Calculated properties

formula	system	method	ΔE_f [eV]
gold(I) oxide in the cuprite structure	neutral Au vacancy (V_{Au}), 24-site supercell, μ_Au at the Au-rich limit	r²SCAN	0.0